* defect chalcopyrite CdGa2Te4 (I-4): DFT-PBEsol shear modulus (Hill average) 17.42 GPa, Young's modulus (Hill average) 43.88 GPa, elastic constant C11 44.39 GPa, elastic constant C12 18.83 GPa, elastic constant C13 25.32 GPa
* Se4VZr, 2D sheet, biaxially strained in plane by +2.4%: DFT-PBEsol density of states within about 0.2 eV of the Fermi level 0.624 states/eV per atom, spin polarisation near the Fermi level 87.80 %, largest spin moment on one atom 1.172 μB
* tetragonal BaO6Ru2Sr (P4/mmm, No. 123): DFT-PBEsol (remark: doubtful) density of states within about 0.2 eV of the Fermi level 0.520 states/eV per atom, largest spin moment on one atom 1.148 μB
* trigonal BBaHSi (P3m1, No. 156): MS2 density of states within about 0.2 eV of the Fermi level 0.065 states/eV per atom
* tetragonal K2NbO6Ta (P4/mmm, No. 123): MACE-MPA-0 (machine-learned potential) volume 13 Å³ per atom
* monoclinic In3Li5O4 (C2/m, No. 12): DFT-r2SCAN (remark: doubtful: it includes the strain energy of another functional's geometry) formation energy -1.3 eV per atom
* cubic tungstic oxide, -0.75% isotropic strain within the (001) plane: DFT-PBEsol (remark: without LO-TO splitting) highest zone-center phonon 604 cm⁻¹
* orthorhombic C3GePb4 (Amm2, No. 38): DFT-PBEsol volume 21 Å³ per atom
* orthorhombic Ag5Cl2PS4 (Amm2, No. 38): DFT-PBE electron effective mass 0.23 electron masses
* BaBi2Te4, 2D sheet: PBE0@PBE calculated band gap 2.2 eV
* PdNi3Si4 (Pm), +3.6% uniaxial strain along [001]: DFT-PBEsol density of states within about 0.2 eV of the Fermi level 0.316 states/eV per atom, energy relative to the unstrained cell 6.334 meV/atom, uniaxial stress, positive in tension 4.652 GPa
* trigonal MgPb2SeTe2 (P-3m1, No. 164), using the Pb2CdSeTe2 cell parameters: HSEsol calculated smallest direct gap 1.160 eV
* tetragonal ordered HgS0.5Se0.5 (P-4m2, No. 115): DFT-PBE (remark: doubtful: the k-mesh, or the interpolation on it, may be too coarse) shear modulus (Hill average) 13.38 GPa, Young's modulus (Hill average) 36.60 GPa, elastic constant C11 70.20 GPa, elastic constant C12 27.37 GPa, elastic constant C13 41.00 GPa, elastic constant C33 56.17 GPa
* monoclinic Cu2Li5Ni5O12 (C2, No. 5): DFT-r2SCAN magnetic moment 0.3 μB per atom
* hexagonal ordered Mg0.5Zn0.5O (P-6m2, No. 187), uniaxially strained by +1.6% along [0001], zero transverse strain: rigid-ion Morse (force field) energy relative to the unstrained cell 2.113 meV/atom, uniaxial stress, positive in tension 3.691 GPa
* triclinic GeHf2Mg4N8Si (P1, No. 1): GLLB-SC electron effective mass 0.34 electron masses
* rhombohedral BrClLiNa (R3m, No. 160), +3% isotropic strain within the (0001) plane: DFT-r2SCAN mean electronic relative permittivity 2.696
* orthorhombic Al9NbTa2 (Fmmm, No. 69), [001] axis strained uniaxially by -0.8%: DFT-PBEsol volume 16 Å³ per atom
* HfGeN2 (P4/mmm): DFT-PBEsol formation energy -0.7 eV per atom
* hexagonal K6MnSe4 (P6_3mc, No. 186), (0001)-layered antiferromagnetic order: DFT-PBE largest spin moment on one atom 4.617 μB
* cubic Cd3Nb (Pm-3m, No. 221): DFT-PBEsol lattice constant a 4.226 Å, density 9.467 g/cm³, mean distance to the nearest neighbour 2.988 Å; vs experiment: a = 4.215 Å (ordered Cu3Au type)
* orthorhombic MoNb2S8W (Pmm2, No. 25), +3% isotropic strain within the (010) plane: rev-vdW-DF2 density of states within about 0.4 eV of the Fermi level 0.412 states/eV per atom, energy relative to the unstrained cell 25.09 meV/atom, mean in-plane stress, positive in tension 7.066 GPa
* tetragonal NbO4W (I-4m2, No. 119), +0.8% isotropic strain within the (001) plane: DFT-r2SCAN volume 11 Å³ per atom
* monoclinic BrGaMnSe2 (P2/m, No. 10): DFT (LDA) (remark: not the ground state) magnetic moment 0.9 μB per atom